Computed values

Calculations on Br2 Cs2 I4 U1 [I4/mmm] with r2SCAN+rVV10 yield a net magnetization of 0.0 μB per atom. With r2SCAN meta-GGA, we obtain for Dy1 F6 Rb3 [Fm3̄m] (remark: 4f moments left out) a net magnetization of 0.0 μB per atom. With PBE0, we obtain for LiBeF<sub>3</sub> (lithium trifluoroberyllate) [R-3c] a net magnetization of 0.0 μB per atom. In the lab, Mn3Ge (I4/mmm) shows a saturation moment per atom of 0.23 μB (D0_22, 298 K, composition Mn3.4Ge). With r2SCAN meta-GGA, we obtain for tetragonal Mn3Ge [I4/mmm] a net magnetization of 0.3 μB per atom. Calculations on B4 Mn4 Y1 [P4₂/nmc] with r2SCAN meta-GGA yield a net magnetization of 1.1 μB per atom. Calculations on RbNbMo<sub>2</sub>S<sub>3</sub> [P2<sub>1</sub>/m] with DFT (PBE) yield a net magnetization of 0.0 μB per atom. With r2SCAN meta-GGA, we obtain for Mn<sub>2</sub>OSe [Pna2<sub>1</sub>] a net magnetization of 0.0 μB per atom. Calculations on Ta<sub>2</sub>Ni<sub>7</sub>Ga<sub>3</sub> [P-3m1] with r2SCAN meta-GGA yield a net magnetization of 0.0 μB per atom. With DFT (PBEsol), we obtain for Pr<sub>2</sub>CuSb<sub>4</sub> [P-4m2] (remark: 4f moments left out) a net magnetization of 0.0 μB per atom. With DFT (PBEsol), we obtain for Sr3Ag2H9 [P-3m1] a net magnetization of 0.0 μB per atom. With DFT (PBE), we obtain for CaMgNi<sub>6</sub>C<sub>2</sub> [P4/mmm] a net magnetization of 0.0 μB per atom. Calculations on Heusler Rh<sub>2</sub>MnAl with DFT (PBE) yield a net magnetization of 0.0 μB per atom. With r2SCAN meta-GGA, we obtain for KCuHgS<sub>2</sub> [I-4m2] a net magnetization of 0.0 μB per atom. Calculations on PaO<sub>2</sub>F [P3m1] with r2SCAN+rVV10 yield a net magnetization of 0.0 μB per atom. With r2SCAN meta-GGA, we obtain for Tl<sub>2</sub>TaF<sub>7</sub> [P-4m2] a net magnetization of 0.0 μB per atom. With r2SCAN meta-GGA, we obtain for LaY2GaO6 [Cc] a net magnetization of 0.0 μB per atom. With r2SCAN meta-GGA, we obtain for KLi<sub>2</sub>SrH<sub>6</sub> [Fm-3m] a net magnetization of 0.0 μB per atom. Calculations on K2La3Te4 [P-3m1] with r2SCAN+rVV10 yield a net magnetization of 0.0 μB per atom. Calculations on Ir<sub>3</sub>Si<sub>2</sub> [P-3m1] with r2SCAN meta-GGA yield a net magnetization of 0.0 μB per atom. With r2SCAN meta-GGA, we obtain for MnCrF<sub>5</sub> [C2/c] a net magnetization of 0.0 μB per atom. With HSEsol, we obtain for Cs<sub>3</sub>AgI<sub>4</sub> [I-43m] a net magnetization of 0.0 μB per atom. With r2SCAN+rVV10, we obtain for BaNi<sub>2</sub>Ga<sub>2</sub> [Cmcm] a net magnetization of 0.0 μB per atom. Calculations on NaTl<sub>2</sub>SbTe<sub>4</sub> [I-42m] with r2SCAN+rVV10 yield a net magnetization of 0.0 μB per atom. Calculations on Li<sub>2</sub>SiO<sub>3</sub> (lithium metasilicate) [Cmc2<sub>1</sub>] with DFT (PBE) yield a net magnetization of 0.0 μB per atom. With DFT-LDA, we obtain for AgBi3S5 [C2/m] a net magnetization of 0.0 μB per atom. Calculations on Er<sub>3</sub>O<sub>4</sub>I [Cmcm] with DFT (PBE) (remark: 4f moments left out) yield a net magnetization of 0.0 μB per atom. With r2SCAN meta-GGA, we obtain for Tm<sub>2</sub>PtZn<sub>3</sub> [R-3m] (remark: 4f moments left out) a net magnetization of 0.0 μB per atom. Calculations on CdMn<sub>3</sub>Te<sub>4</sub> [I-42m] with r2SCAN meta-GGA yield a net magnetization of 0.0 μB per atom. Calculations on MoMn4SiB2 [I4/mcm] with r2SCAN meta-GGA yield a net magnetization of 0.0 μB per atom. With DFT (PBE), we obtain for EuHfO3 [Pnma] a net magnetization of 0.0 μB per atom. With r2SCAN+U, we obtain for Fe1 La2 Mo1 O8 [I4̄] a net magnetization of 0.3 μB per atom. Calculations on SnGeI4F4 [Cmmm] with r2SCAN+rVV10 yield a net magnetization of 0.0 μB per atom.